- ordered In₀.₂Ga₀.₆Al₀.₂N (Imm2): DFT-PBE formation energy -0.5 eV/atom
- In2 Te5 (I4/m): DFT-PBEsol formation energy -0.2 eV/atom [experiment: In2 Te5 (phase not stated): formation enthalpy = -191.7 kJ/mol]
- Ca1 O3 Ti1 (R3m): DFT-r2SCAN formation energy -3.4 eV/atom [experiment: Ca1 O3 Ti1 (perovskite, Pnma): formation enthalpy = -1658.5 kJ/mol (298 K)]
- Bi2 Ge2 S1 Te4 (Cm): DFT-r2SCAN (remark: doubtful: it includes the strain energy of another functional's geometry) formation energy -0.1 eV/atom
- TaTi3Ge4Si4 (C2): SCAN (remark: doubtful: it includes the strain energy of another functional's geometry) formation energy -0.5 eV/atom
- Ag1 Cl6 Cs1 In1 Rb1 (F-43m): PBE+D3(BJ) formation energy -1.5 eV/atom
- C1 In2 N1 Ti4 (P-3m1): DFT-r2SCAN (remark: doubtful: it includes the strain energy of another functional's geometry) formation energy -1.0 eV/atom
- Ba1 Ni1 O4 Y1 (Pnma): PBE+U formation energy -2.7 eV/atom
- Al1 B1 N1 Sb1 (Pmm2): DFT-PBEsol formation energy -0.1 eV/atom
- As2 Cr1 Fe1 (P-3m1): DFT-r2SCAN (remark: doubtful: it includes the strain energy of another functional's geometry) formation energy -0.2 eV/atom
- C1 Sn1 (P6₃mc): DFT-PBEsol formation energy 0.7 eV/atom
- ordered CsCl₀.₆Br₀.₄ (Immm): DFT-PBEsol formation energy -2.0 eV/atom
- cubic SrSnO₃ (Pm-3m): r2SCAN+D3(BJ) (remark: doubtful: it includes the strain energy of another functional's geometry) formation energy -2.5 eV/atom
- AgBSi (P63/mmc): DFT-PBEsol formation energy 0.4 eV/atom
- ordered Ba₁.₅Sr₀.₅SnO₄ (Amm2): rSCAN (remark: doubtful: it includes the strain energy of another functional's geometry) formation energy -2.6 eV/atom
- Na2S (P63/mmc): DFT-r2SCAN formation energy -1.2 eV/atom [experiment: Na2S (Fm-3m): formation enthalpy = -89.8 kcal/mol, or -1.3 eV/atom (291 K)]
- Sc2Ge3S6 (R3m): rev-vdW-DF2 formation energy -1.1 eV/atom
- Al2 C1 Ge1 Zn1 (P3m1): DFT-PBEsol (remark: doubtful: it includes the strain energy of another functional's geometry) formation energy 0.3 eV/atom
- W2Ge (Ibam): DFT-r2SCAN formation energy 0.3 eV/atom
- W6CdSnSe6 (P-6): DFT-PBE formation energy -0.1 eV/atom
- C2 Nb1 Si1 Ta2 (I4mm): PW91 (remark: doubtful: it includes the strain energy of another functional's geometry) formation energy -0.3 eV/atom
- ordered Si₀.₅Ge₀.₅ (C2/m): PET-MAD-S 1.6 (machine-learned potential) formation energy 0.0 eV/atom
- S1 Se3 Sn1 Ti1 (P3m1): r2SCAN+rVV10 (remark: doubtful: it includes the strain energy of another functional's geometry) formation energy -0.9 eV/atom
- ordered In₀.₂₅Ga₀.₂₅Al₀.₅P₀.₂₅As₀.₇₅ (Amm2): DFT-PBEsol formation energy -0.3 eV/atom
- ordered Cd₀.₂₅Zn₀.₇₅S₀.₅Te₀.₅ (Amm2), Ima2 configuration: DFT-PBEsol formation energy -0.5 eV/atom
- Al3 Ga1 In2 P6 (Cm): DFT-PBEsol formation energy -0.4 eV/atom
- Cr2 O6 Pb3 (R-3c): PBE+U formation energy -1.8 eV/atom
- Co1 Ru1 (P6₃/mmc): DFT-r2SCAN formation energy 0.2 eV/atom
- ordered HgS₀.₅Se₀.₅ (P4/nmm): SevenNet-l3i5 (machine-learned potential) formation energy 0.0 eV/atom
- Cd1 Hg2 S3 (Cm): PBEsol+D3 formation energy -0.5 eV/atom
- 19H-SiC: DFT-PBE (remark: doubtful: it includes the strain energy of another functional's geometry) formation energy -0.3 eV/atom [experiment: SiC (phase not stated): formation enthalpy = -15 kcal/mol (298 K)]
- Al1 Na1 O4 Si1 (P6₃): SevenNet-l3i5 (machine-learned potential) formation energy -2.7 eV/atom [experiment: Al1 Na1 O4 Si1 (nepheline, P63): formation enthalpy = -2092.8 kJ/mol (298 K)]